With ωB97M-V/SMD//B3LYP-D4, we obtain for the second transition state for hydrolysis of the Ga–As bond in the GaAs cluster model Ga(OH)2(H2O)-AsH2 in water (1 further explicit water, in pure water, hydrolysis; at this point: Ga-O forms and Ga-As breaks) a Wiberg bond index of the Ga–As bond to the leaving group of 0.42, an IAO atomic charge at the Ga centre of 1.23 e, an IAO atomic charge on the departing As atom of 0.28 e and a Wiberg index for the partially formed Ga-O bond of 0.34.

Calculations on a Sc_{C} center in cubic diamond (carbon) (charge -1, no free-carrier scattering) with HSE06 (partly with r2SCAN force constants) + T-matrix and Boltzmann transport (remark: the same calculation in r2SCAN missed its lab check on dopants that give free carriers; may not be converged in the phonon mesh; from a small supercell, whose images affect the defect strongly) yield a κL at 300 K with 1 × 10¹⁷ defects/cm³ of 2580 W/mK, a κL at 300 K with 1 × 10¹⁸ defects/cm³ of 2410 W/mK, a lattice thermal conductivity at 300 K for a defect concentration of 1 × 10¹⁹ cm⁻³ of 1590 W/mK and a lattice thermal conductivity at 300 K for a defect concentration of 1 × 10²⁰ cm⁻³ of 497 W/mK.